crystal & case & method & remark & result \\
\hline
amorphous SiO2 with 4.1 OH per nm² & tricarbonyl(trimethylenemethane)ruthenium adsorbed on a full inhibitor layer of phenylphosphonic acid (bound by PhPO3H2 + OH* → PC6H6O3* + H2O; 3.4 per nm²), 1.45 nm² cell & transition-state theory on ωB97M-V//r²SCAN+rVV10 & not checked against measurements; one patch of a glass that a learned potential made; the slab has a lower form; with estimated vibrations & Arrhenius activation energy of molecular desorption at 250 °C 0.54 eV; common logarithm of k_des in s⁻¹ for the molecularly adsorbed species leaving intact at 150 °C 11.1; common logarithm of k_des in s⁻¹ for the molecularly adsorbed species leaving intact at 250 °C 12.3 \\
bare cubic-phase TaN(100) with a distortion & HfCl4 adsorbed on a full inhibitor layer of acetic acid (bound by AcOH → C2H3O2* + ½ H2; 5.2 per nm²), less one molecule per cell,, 1.54 nm² periodic slab model & transition-state theory on r²SCAN+rVV10 & not checked against measurements; its electronic state is in doubt; the ideal slab's distortion is peculiar to this cell; with estimated vibrations & Arrhenius activation energy of molecular desorption at 250 °C 2.98 eV; log10 of the pre-exponential for desorption of the adsorbed molecule without reaction, in s⁻¹, at 250 °C 18.0; common logarithm of k_des in s⁻¹ for the molecularly adsorbed species leaving intact at 150 °C -17.5; common logarithm of k_des in s⁻¹ for the molecularly adsorbed species leaving intact at 250 °C -10.7; common logarithm of k_des in s⁻¹ for the molecularly adsorbed species leaving intact at 350 °C -6.1 \\
amorphous HfO2 with 6.7 OH/nm² & dicarbonyl(cyclopentadienyl)cobalt adsorbed, 1.19 nm² periodic slab model & transition-state theory on optB88-vdW//r²SCAN+rVV10 & not checked against measurements; one patch of a glass that a learned potential made & Arrhenius activation energy of molecular desorption at 250 °C 0.92 eV; common logarithm of k_des in s⁻¹ for the molecularly adsorbed species leaving intact at 150 °C 6.9; common logarithm of k_des in s⁻¹ for the molecularly adsorbed species leaving intact at 250 °C 9.0; common logarithm of k_des in s⁻¹ for the molecularly adsorbed species leaving intact at 350 °C 10.4; common logarithm of k_des in s⁻¹ for the molecularly adsorbed species leaving intact at 450 °C 11.4 \\
bare NiSi(010) surface, indexed in Pnma with b as the shortest axis & MoO2Cl2 adsorbed on a full inhibitor layer of (dimethylamino)trimethylsilane (bound by SiMe3(NMe2) → SiC5H14N* + ½ H2; 0.9 per nm²), 1.13 nm² periodic slab model & transition-state theory on r²SCAN+rVV10 & not checked against measurements; the slab has a lower form; with estimated vibrations & Arrhenius activation energy of molecular desorption at 400 °C 2.80 eV; log10 of the pre-exponential for desorption of the adsorbed molecule without reaction, in s⁻¹, at 400 °C 18.2; common logarithm of k_des in s⁻¹ for the molecularly adsorbed species leaving intact at 250 °C -8.8; common logarithm of k_des in s⁻¹ for the molecularly adsorbed species leaving intact at 400 °C -2.7; common logarithm of k_des in s⁻¹ for the molecularly adsorbed species leaving intact at 550 °C 1.1 \\
bare Ru(0001) & HfI4 adsorbed on a full inhibitor layer of bis(dimethylamino)dimethylsilane (bound by SiMe2(NMe2)2 → SiC6H17N2* + ½ H2; 1.9 per nm²), less one molecule per cell,, 1.57 nm² cell & transition-state theory on rev-vdW-DF2//r²SCAN+rVV10 & not checked against measurements; with estimated vibrations & Arrhenius activation energy of molecular desorption at 250 °C 3.70 eV; common logarithm of k_des in s⁻¹ for the molecularly adsorbed species leaving intact at 150 °C -25.5; common logarithm of k_des in s⁻¹ for the molecularly adsorbed species leaving intact at 250 °C -17.1; common logarithm of k_des in s⁻¹ for the molecularly adsorbed species leaving intact at 350 °C -11.4 \\
bare W(110) & MoOF4 adsorbed on a full inhibitor layer of butanethiol (bound by BuSH → C4H9S* + ½ H2; 6.1 per nm²), 1.48 nm² cell & transition-state theory on rev-vdW-DF2//r²SCAN+rVV10 & not checked against measurements; the adsorbed precursor is ionized, so this holds only at about one per cell; with estimated vibrations & Arrhenius activation energy of molecular desorption at 400 °C 0.91 eV; common logarithm of k_des in s⁻¹ for the molecularly adsorbed species leaving intact at 250 °C 7.1; common logarithm of k_des in s⁻¹ for the molecularly adsorbed species leaving intact at 400 °C 9.1; common logarithm of k_des in s⁻¹ for the molecularly adsorbed species leaving intact at 550 °C 10.3 \\
a-MoO3 with 4.1 OH/nm² (Mo native oxide model) & bis(ethylbenzene)molybdenum adsorbed, 1.46 nm² periodic slab model & transition-state theory on rev-vdW-DF2//r²SCAN+rVV10 & not checked against measurements; one patch of a glass that a learned potential made & Arrhenius activation energy of molecular desorption at 250 °C 2.07 eV; common logarithm of k_des in s⁻¹ for the molecularly adsorbed species leaving intact at 150 °C -5.8; common logarithm of k_des in s⁻¹ for the molecularly adsorbed species leaving intact at 250 °C -1.1; common logarithm of k_des in s⁻¹ for the molecularly adsorbed species leaving intact at 350 °C 2.1; common logarithm of k_des in s⁻¹ for the molecularly adsorbed species leaving intact at 450 °C 4.4 \\
bare NiAl(110) slab & bis(ethylcyclopentadienyl)ruthenium adsorbed, 0.92 nm² periodic slab model & transition-state theory on r²SCAN+rVV10 & not checked against measurements; crowded by its periodic images & Arrhenius activation energy of molecular desorption at 250 °C 0.84 eV; log10 of the pre-exponential for desorption of the adsorbed molecule without reaction, in s⁻¹, at 250 °C 16.9; common logarithm of k_des in s⁻¹ for the molecularly adsorbed species leaving intact at 150 °C 6.8; common logarithm of k_des in s⁻¹ for the molecularly adsorbed species leaving intact at 250 °C 8.8; common logarithm of k_des in s⁻¹ for the molecularly adsorbed species leaving intact at 350 °C 10.1; common logarithm of k_des in s⁻¹ for the molecularly adsorbed species leaving intact at 450 °C 11.0 \\
amorphous Al2O3 with 7.2 × 10¹⁴ F atoms/cm² & HfCl4 adsorbed on a full inhibitor layer of (dimethylamino)trimethylsilane (bound by SiMe3(NMe2) → SiMe3(NMe2)*; 0.9 per nm²), 1.11 nm² periodic slab model & transition-state theory on r²SCAN+rVV10 & not checked against measurements; one patch of a glass that a learned potential made; the slab has a lower form; with estimated vibrations & Arrhenius activation energy of molecular desorption at 250 °C 1.36 eV; log10 of the pre-exponential for desorption of the adsorbed molecule without reaction, in s⁻¹, at 250 °C 17.6; common logarithm of k_des in s⁻¹ for the molecularly adsorbed species leaving intact at 150 °C 1.3; common logarithm of k_des in s⁻¹ for the molecularly adsorbed species leaving intact at 250 °C 4.5; common logarithm of k_des in s⁻¹ for the molecularly adsorbed species leaving intact at 350 °C 6.6 \\
β-Si3N4(0001) with 6.0 OH and 6.0 NH per nm², carrying the product of Mo(cht)(CO)3 → Mo(cht)(CO)2* + CO & H2 adsorbed, 1.50 nm² periodic slab model & transition-state theory on optB88-vdW//r²SCAN+rVV10 & not checked against measurements; the precursor's own reaction is doubtful; the slab has a lower form & Arrhenius activation energy of molecular desorption at 250 °C 0.01 eV; common logarithm of k_des in s⁻¹ for the molecularly adsorbed species leaving intact at 150 °C 12.5; common logarithm of k_des in s⁻¹ for the molecularly adsorbed species leaving intact at 250 °C 12.6; common logarithm of k_des in s⁻¹ for the molecularly adsorbed species leaving intact at 350 °C 12.6; common logarithm of k_des in s⁻¹ for the molecularly adsorbed species leaving intact at 450 °C 12.6 \\
bare Cu(111) surface & HfCl4 adsorbed on a full inhibitor layer of imidazole (bound by imidazole → C3H3N2* + ½ H2; 6.1 per nm²), less one molecule per cell,, 1.48 nm² periodic slab model & transition-state theory on optB88-vdW//r²SCAN+rVV10 & not checked against measurements; with estimated vibrations & Arrhenius activation energy of molecular desorption at 250 °C 0.87 eV; common logarithm of k_des in s⁻¹ for the molecularly adsorbed species leaving intact at 150 °C 6.4; common logarithm of k_des in s⁻¹ for the molecularly adsorbed species leaving intact at 250 °C 8.4; common logarithm of k_des in s⁻¹ for the molecularly adsorbed species leaving intact at 350 °C 9.8 \\
hydroxylated rutile SnO2(110), with 4.7 terminal OH and 4.7 bridging OH per nm² & bis(cyclopentadienyl)ruthenium adsorbed, 1.29 nm² periodic slab model & transition-state theory on optB88-vdW//r²SCAN+rVV10 & not checked against measurements; an electron probably moves on adsorption; sensitive to the slab's thickness & Arrhenius activation energy of molecular desorption at 250 °C 0.74 eV; common logarithm of k_des in s⁻¹ for the molecularly adsorbed species leaving intact at 150 °C 7.6; common logarithm of k_des in s⁻¹ for the molecularly adsorbed species leaving intact at 250 °C 9.3; common logarithm of k_des in s⁻¹ for the molecularly adsorbed species leaving intact at 350 °C 10.4; common logarithm of k_des in s⁻¹ for the molecularly adsorbed species leaving intact at 450 °C 11.2 \\
bare Mo(110) & Mo(CO)6 adsorbed on a full inhibitor layer of N,N-dimethylaniline (bound by PhNMe2 → C8H10N* + ½ H2; 2.0 per nm²), less one molecule per cell,, 1.54 nm² cell & transition-state theory on rev-vdW-DF2//r²SCAN+rVV10 & not checked against measurements; the adsorbed molecule has taken so much charge that it has all but reacted; with estimated vibrations & Arrhenius activation energy of molecular desorption at 250 °C 5.11 eV; common logarithm of k_des in s⁻¹ for the molecularly adsorbed species leaving intact at 150 °C -40.3; common logarithm of k_des in s⁻¹ for the molecularly adsorbed species leaving intact at 250 °C -28.7; common logarithm of k_des in s⁻¹ for the molecularly adsorbed species leaving intact at 350 °C -20.8 \\
a-Ta2O5 (4.7 OH/nm²) bearing O-MoO2Br* from O-H* + MoO2Br2 → O-MoO2Br* + HBr & H2 adsorbed, 1.27 nm² periodic slab model & transition-state theory on r²SCAN+rVV10 & not checked against measurements; one patch of a glass that a learned potential made; the precursor's own reaction is doubtful; the reference surface relaxed to a lower form; the slab has a lower form & Arrhenius activation energy of molecular desorption at 250 °C 0.01 eV; log10 of the pre-exponential for desorption of the adsorbed molecule without reaction, in s⁻¹, at 250 °C 12.4; common logarithm of k_des in s⁻¹ for the molecularly adsorbed species leaving intact at 150 °C 12.3; common logarithm of k_des in s⁻¹ for the molecularly adsorbed species leaving intact at 250 °C 12.3; common logarithm of k_des in s⁻¹ for the molecularly adsorbed species leaving intact at 350 °C 12.3; common logarithm of k_des in s⁻¹ for the molecularly adsorbed species leaving intact at 450 °C 12.3 \\
bare Pt(111) surface & H2O adsorbed on a full inhibitor layer of ethanol (bound by EtOH → C2H5O* + ½ H2; 4.2 per nm²), 1.67 nm² periodic slab model & transition-state theory on rev-vdW-DF2//r²SCAN+rVV10 & r2SCAN+rVV10 missed its lab check on layers' densities and losses & Arrhenius activation energy of molecular desorption at 250 °C 0.53 eV; common logarithm of k_des in s⁻¹ for the molecularly adsorbed species leaving intact at 150 °C 9.8; common logarithm of k_des in s⁻¹ for the molecularly adsorbed species leaving intact at 250 °C 11.1; common logarithm of k_des in s⁻¹ for the molecularly adsorbed species leaving intact at 350 °C 11.9; common logarithm of k_des in s⁻¹ for the molecularly adsorbed species leaving intact at 450 °C 12.5 \\
hydroxylated monoclinic ZrO2(-111) with 4.5 bridging OH nm⁻² & (2,4-dimethylpentadienyl)(ethylcyclopentadienyl)ruthenium adsorbed, 1.33 nm² periodic slab model & transition-state theory on rev-vdW-DF2//r²SCAN+rVV10 & not checked against measurements & Arrhenius activation energy of molecular desorption at 250 °C 0.73 eV; common logarithm of k_des in s⁻¹ for the molecularly adsorbed species leaving intact at 150 °C 9.4; common logarithm of k_des in s⁻¹ for the molecularly adsorbed species leaving intact at 250 °C 11.1; common logarithm of k_des in s⁻¹ for the molecularly adsorbed species leaving intact at 350 °C 12.2; common logarithm of k_des in s⁻¹ for the molecularly adsorbed species leaving intact at 450 °C 13.0 \\